Computed values

| Formula | Symmetry | System | Functional | Remark | Result |
|---|---|---|---|---|---|
| a-SiO₂ surface at a coverage of 4.1 OH/nm² | - | band of the Si-O stretch of OH bonded to Hf and Si (one mode per cell) at the reacting site after the step O-H* + HfCl4 → O-HfCl3* + HCl, A_cell = 1.5 nm² | rev-vdW-DF2 | not checked against measurements; one small patch, and a learned potential made the glass; the product may have lower forms | infrared intensity (per cell, field normal to the surface) 20 km/mol |
| Pd at the Σ7 (321)[-111] symmetric tilt grain boundary in bcc Mo | - | substituting on the most open Mo site, one solute atom per 0.93 nm² | r²SCAN | this method missed its lab check | segregation energy from a substitutional site in bulk Mo (negative if bound) -0.65 eV |
| adsorbed CH₂NH on Al-terminated Ni₂Al₃(101̄1) | - | - | r2SCAN+rVV10//rev-vdW-DF2 | the same calculation in rev-vdW-DF2 missed its lab check | adsorption energy (negative if bound) -2.80 eV; formation energy (against CH4(g), NH3(g) and H2(g)) -0.12 eV |
| W monomer at a close-packed step on Nb(110) | - | - | transition-state theory on PBEsol | the same calculation in r2SCAN+rVV10 missed its lab check on barriers; the adatom is metastable, as it's lower once it enters or rearranges the surface; the prefactor is assumed, and may be tenfold off; only a scale, as the barrier is under 3 kT | rate per path of descending the step by exchange (100 °C) 7.1e+10 s⁻¹; rate per path of descending the step by exchange (250 °C) 1.7e+11 s⁻¹; rate per path of descending the step by exchange (400 °C) 2.7e+11 s⁻¹ |
| cubic scandia | No. 206 | nitrogen at the oxygen position adjacent to nitrogen at the oxygen position (N_O–N_O), C1-symmetric defect with net charge +3 | HSE06 at r2SCAN's lattice | - | bond length N-N (at the defect) 1.167 Å |
| aqueous SiH₂(GeH₃)-GeH₃ + HF₂⁻ reaction (Si–Ge cleavage, SiGe cluster model) | - | explicit solvation by 4 further H2O, 1 mol dm⁻³ etchant, by an associative mechanism | ωB97M-V/SMD//B3LYP-D4 | this method missed its lab check | Gibbs energy of the reactant complex relative to the separated reactants (25 °C) 26.4 kJ/mol; Gibbs energy of the first transition state relative to the separated reactants (Si-F forms and 2 H transfers, 25 °C) 68.4 kJ/mol; Gibbs energy of the first intermediate relative to the separated reactants (adduct, 25 °C) 50.5 kJ/mol; Gibbs energy of the second intermediate relative to the separated reactants (with the bond broken and a new group on the center, 25 °C) 75.5 kJ/mol; Gibbs energy of the third transition state relative to the separated reactants (Si-F forms and 2 H transfers, 25 °C) 80.6 kJ/mol; Gibbs energy of the third intermediate relative to the separated reactants (with the bond broken and a new group on the center, 25 °C) 64.7 kJ/mol |
| cubic zirconium carbide | No. 225 | sheared along [110] on (001), cell otherwise free to relax | r²SCAN | - | shortest Zr-C distance (among the unstrained crystal's neighbours, at the highest stress) 2.33 Å; longest Zr-C distance (among the unstrained crystal's neighbours, at the highest stress) 2.48 Å |
| dissociation of adsorbed Ti(CH₃)Cl₃ into adsorbed TiCl₃ and CH₃ on the Si-terminated (111) surface of C54 TiSi₂ carrying 5.9 I atoms per nm² | - | lateral cell area: 1.36 nm² | RPBE//rev-vdW-DF2 | the layer has a lower arrangement that the search missed; any barrier to entering the layer is left out; only an estimate, as no saddle converged | energy of the transition state relative to the gas-phase reactant 1.25 eV |
| indium arsenide | - | manganese at the indium position (Mn_In), charge state -1, 5 unpaired electrons, free-carrier scattering neglected, defect concentration 1 × 10²⁰ cm⁻³ | PBEsol (partly with r2SCAN force constants) + T-matrix and Boltzmann transport | the same calculation in r2SCAN missed its lab check on dopants that give free carriers; the defect's scattering is probably a little low; leaves out scattering by the defect's spin or reorientation; the change in the bonds probably reaches beyond the atoms calculated; the host's gap nearly or wholly closes in this functional | lattice thermal conductivity at 200 K 22.3 W/(m K); lattice thermal conductivity at 400 K 11.1 W/(m K); lattice thermal conductivity at 600 K 7.10 W/(m K) |
| Ta-for-Ru substitution in amorphous Ru₇₂B₂₈ | - | arithmetic mean over sites | PBEsol on r2SCAN geometries | not checked against measurements; a learned potential made the glass; some hops differ from the host atom's; only 2 sites gave a value; sites were chosen for an easy hop of the host's atom | binding energy to a neighbouring Ru vacancy (positive if they attract) 0.21 eV |
| low-density a-InGaZnO₄ (ρ = 4.75 g/cm³) | - | O atom (neighbours Ga at 1.82 Å (which has 4 O), Ga at 1.83 Å (4 O); 3.11 Å from the defect) at an O vacancy (charge 0; the missing O was bonded to 2 In, 1 Ga and 1 Zn; nearest metals Ga at 2.0 Å, Zn at 2.5 Å, In at 2.6 Å, In at 2.9 Å and Zn at 3.3 Å), 1 eV smearing, energy calibration from the experimental ZnO peak position | LAK with a full core hole on r2SCAN geometries | not checked against measurements; a learned potential made the glass | peak cross-section of the O K-edge absorption (the only peak) 1.01 Mb |
| amorphous HfO2 on amorphous In3GaZn2O8 | - | added Al atom (bonded to 5 O at 1.77 to 2.06 Å; 2.1 Å into the amorphous HfO2 from the interface) at an O vacancy with 2 Al in place of 2 Hf beside it (charge 0; 1.1 Å into the amorphous HfO2 from the interface) in a stack | r2SCAN ΔSCF on HSE06 geometries | atoms' shifts narrowly missed their lab check; one small model of the interface; includes a wider rearrangement of the stack; atoms move off their sites | core-level Al 2p binding energy (on a scale that puts the mean O 1s line of the amorphous HfO2 at 531 eV, calibrated to one measured line of each element) 74.47 eV |
| elementary step Rh(acac)3* → Rh(CH₃C(O)CHC(CH₂)O)(acac)2* + H* on Rh(111) with 11.4 Al nm⁻² preadsorbed | - | 1.57 nm² cell, acac: acetylacetonate | harmonic transition-state theory on optB88-vdW//rev-vdW-DF2 | the same calculation in rev-vdW-DF2 missed its lab check on clean surfaces' barriers; the layer has a lower arrangement that the search missed; the surface itself rearranges; the search may have missed a lower arrangement of the layer; may be too fast, as any rise to the separated fragments isn't counted | log10 of the reaction probability per collision from the gas (300 °C) 0.0 |
| rutile SnO2 | P42/mnm | Bi on Sn's site, charge 0, spin 1/2, about D2h symmetry, nucleus: Sn with 6 O at 2.04 to 2.08 Å, 3.78 Å from the atom with the most spin, mean of 4 alike | r2SCAN on HSE06 geometries | - | net spin on the atom (in its Voronoi cell) 0.004 electrons |
| m-zirconium dioxide | - | palladium at the zirconium position (Pd_Zr), charge +1, spin 1/2, about C1 symmetry, nucleus: Zr with 7 O at 2.03 to 2.39 Å, 2.39 Å from the atom with the most spin | DD-PBE0 on HSE06 geometries | not checked against measurements; a lower, rearranged state exists | quadrupole coupling eQVzz/h of ⁹¹Zr -44.0 MHz |
| ligand-exchange pathway from NbH₂F₃ + SiH₄ to NbH₃F₂ + SiH₃F in the gas phase | - | - | transition-state theory with Eckart tunneling on r2SCAN-D4//ωB97X-D3(BJ) | not checked against measurements | log10 of the rate constant in cm³ molecule⁻¹ s⁻¹ (100 °C, high-pressure limit) -19.7; log10 of the rate constant in cm³ molecule⁻¹ s⁻¹ (200 °C, high-pressure limit) -18.3; log10 of the rate constant in cm³ molecule⁻¹ s⁻¹ (300 °C, high-pressure limit) -17.4; log10 of the rate constant in cm³ molecule⁻¹ s⁻¹ (400 °C, high-pressure limit) -16.7 |